1. Sc₄P₃S in Cmmm, No. 65: r²SCAN calculated electronic band gap 0.0 eV
2. Sn2SiGe3 in Pmm2, Bi substituting for Ge (next to 2 Ge and 2 Si), 1 in 12: HSE06 (remark: doubtful: it includes the strain energy of another functional's geometry) substitution energy 1.0 eV
3. CuAuBa₂(110) in Amm2, No. 38, 9.7 Å film: HISS density of states within about 0.2 eV of the Fermi energy 0.628 states/eV per atom
4. ZrHf₂SiC₄ in P3m1, No. 156: PBEsol incompressibility 163 GPa